Computed values

Formula  Symmetry  System  Theory  Result  experiment
strontium aluminum niobate  P4/mmm  [100] axis strained uniaxially by -0.75%  DFT (r2SCAN)  mean atomic volume 12.0 Å³/atom  -
diantimony tritelluride  -  free-standing 2D crystal, uniaxially strained in-plane by +4%, normal to a shortest lattice vector  DFT (LDA)  VBM depth below vacuum 5.02 eV  -
BaSrTi2O6  P4/mmm  +1.5% uniaxial strain along [001], other dimensions held  DFT-PBE  lowest ω_opt(Γ) (< 0 if imaginary) -244.2 cm⁻¹; mean electronic dielectric constant ε_∞ 6.577; static refractive index n(0) averaged over directions 2.565  Ba0.5Sr0.5TiO3 (alloy, Pm-3m): electronic permittivity 5.48 (298 K, square of refractive index, film deposited at 50% OMR, refractive index squared); Ba0.5Sr0.5TiO3 (alloy, perovskite, Pm-3m): refractive index 2.19 (film, at 850 nm, average over 800-900 nm, Swanepoel envelope)
hexagonal tungstia  P6/mmm  at 6 GPa  DFT (LDA)  direction-averaged hole mass m_h (harmonic mean) 1.825 m_e  -
Pd₄GeTi  P6̄m2  at 6 GPa  DFT-PBEsol  ΔV/V_0 -2.955 %  -
Cu₂ZrP₂  P3̄m1  [0001] axis strained uniaxially by -2.4%  PBEsol+SOC  D(E) averaged from about 0.2 eV below to about 0.2 eV above E_F 0.133 states/eV per atom  -
scandium(III) nitride  P6̄m2  -  rev-vdW-DF2  E_form -1.69 eV per atom  ScN (NaCl type, Fm-3m): formation enthalpy -297.9 kJ/mol (298 K)
GeSi3C4  Pmm2  -  PBE0  calculated smallest valence-to-conduction band gap at the same k-point 3.167 eV  -